Computed values

DFT-r2SCAN run on Co2 Ni3 Si3 V4 (#38) finished: max. atomic moment = 1.40 μ_B, saturation magnetisation μ_0M_s = 0.11 T, Fermi-level spin polarization magnitude = 25 %, energetic preference for ferromagnetism over the lowest-lying alternative ordering = -31 meV per magnetic atom